{"compound": "Zn5S2SeTe2", "space_group": "R3m, rhombohedral", "method": "LDA", "remark": "doubtful: the gap is so narrow that the bands may be inverted", "average electron effective mass [m_0]": 0.10}
{"compound": "Bi3SbO2Se4", "space_group": "Cm, monoclinic", "method": "r²SCAN+D3(BJ)-ATM", "average electron effective mass [m_0]": 0.31}
{"compound": "CdMgZn3STe4", "space_group": "Cm, monoclinic", "method": "r2SCAN", "average electron effective mass [m_0]": 0.14}
{"compound": "Hg3Zn2STe4", "space_group": "Cm, monoclinic", "method": "HSE06", "average electron effective mass [m_0]": 0.06}
{"compound": "MgAl2GeN4", "space_group": "Pm, monoclinic", "method": "mBEEF", "average electron effective mass [m_0]": 0.29}
{"compound": "KAcSnPbSe4", "space_group": "I-4m2", "method": "HSE06", "average electron effective mass [m_0]": 0.15}
{"compound": "Sr3Mg2CoO6", "space_group": "C2", "method": "HSE06", "average electron effective mass [m_0]": 0.46}
{"compound": "Sb2Se2BrCl", "space_group": "Cm", "method": "r²SCAN+D3(BJ)", "average electron effective mass [m_0]": 0.32}
{"compound": "MgBeZn2Se4", "space_group": "R3m", "method": "LAK", "average electron effective mass [m_0]": 0.19}
{"compound": "CaSe3", "space_group": "Cmcm, orthorhombic", "method": "HSE12s", "average electron effective mass [m_0]": 0.22}
{"compound": "MgCdZn2S4", "space_group": "Cm, monoclinic", "method": "optB86b-vdW", "average electron effective mass [m_0]": 0.18}
{"compound": "Hf3TiRh4P4", "space_group": "P-43m, cubic", "method": "r2SCAN", "average electron effective mass [m_0]": 0.56}
{"compound": "KNaAu2Se2", "space_group": "Amm2, orthorhombic", "method": "r2SCAN", "average electron effective mass [m_0]": 0.39}
{"compound": "Li2AuBr", "space_group": "Fm-3m, cubic", "method": "vdW-DF3-opt2", "average electron effective mass [m_0]": 0.14}
{"compound": "Cd4S3Te", "space_group": "Pm, monoclinic", "method": "TM", "average electron effective mass [m_0]": 0.12}
{"compound": "Bi4As2S3", "space_group": "P-3m1", "method": "LDA", "average electron effective mass [m_0]": 0.08}
{"compound": "CsYW2O8", "space_group": "P-3m1", "method": "r2SCAN", "average electron effective mass [m_0]": 1.18}
{"compound": "Pb3Zn2Se2Te3", "space_group": "Cm", "method": "rev-vdW-DF2", "average electron effective mass [m_0]": 0.21}
{"compound": "CsRbK2Au2P2", "space_group": "Pm, monoclinic", "method": "MS2", "average electron effective mass [m_0]": 0.30}
{"compound": "AuLi2PSe4", "space_group": "I-42m, tetragonal", "method": "r2SCAN", "remark": "doubtful", "average electron effective mass [m_0]": 0.19}
{"compound": "Cs2Al2P2S", "space_group": "C2/m, monoclinic", "method": "PBEsol", "average electron effective mass [m_0]": 0.40}
{"compound": "Ga2AlPSb2", "space_group": "Imm2, orthorhombic", "method": "r2SCAN", "average electron effective mass [m_0]": 0.26}
{"compound": "GaAlB2P4", "space_group": "Amm2, orthorhombic", "method": "PBEsol", "remark": "doubtful", "average electron effective mass [m_0]": 0.48}
{"compound": "NaIn2Cl3", "space_group": "Immm", "method": "PBEsol", "average electron effective mass [m_0]": 0.41}